{"formula": "TiPtSi2", "sg": "Pmn21", "xc": "RPBE", "DOS near EF (about ±0.2 eV) [states/eV per atom]": 0.424}